Simulation summary

Formula & Symmetry & System & Functional & Result \\
\hline
trigonal In$_3$GaSe$_2$S$_2$ & P3m1, No. 156 & biaxial ε$_∥$ = -3%, (0001) plane & PBE+D3(BJ) & lattice constant a 3.768 Å; lattice constant c 16.59 Å; density 5.177 g/cm³; mean distance to the nearest neighbour 2.526 Å; shortest distance from Se to its first shell of neighbours 2.477 Å; longest distance from Se to its first shell of neighbours 2.606 Å \\
Sc2GaAlN4 & P3m1 & - & LAK & electron effective mass 0.32 m_e \\
orthorhombic MnTiO$_2$Br$_2$ & Pmm2, No. 25 & - & vdW-DF-cx & volume 18 Å³/atom \\
tetragonal HfZrO$_4$ & P$\bar{4}$m2, No. 115 & sheared by +4.5% between the [001] and [110] axes & GW (G0W0 from PBE) & computed smallest direct gap 6.039 eV \\